| compound | space group | system | method | remark | reciprocal of the direction-averaged inverse hole effective mass [m_0] |
|---|---|---|---|---|---|
| monoclinic Ge₃Sn₂SiN₈ | #6 | +1% uniaxial strain along [100] | PBEsol+D3(BJ) | doubtful | 3.972 |
| Mo2SeS3 | - | sheet, +0.8% uniaxial strain along a shortest lattice vector | PBE | doubtful | 0.577 |
| cubic PbSrHf₂O₆ | #225 | - | LDA | doubtful | 1.431 |
| trigonal In₂AlGaAs₄ | #156 | at 6 GPa | PBEsol | - | 0.111 |
| tetragonal Ba₂ZrSnO₆ | #123 | +2.4% biaxial strain in the (001) plane | LDA | doubtful | 1.105 |
| w-BN | - | +1.5% uniaxial strain along [0001] | LDA | doubtful | 0.765 |
| orthorhombic ZnSiN2 | Pna21 | - | optB88-vdW | - | 1.206 |
| monoclinic In₂GeSiO₇ | #8 | -1% biaxial strain in the (010) plane | r2SCAN | doubtful | 2.052 |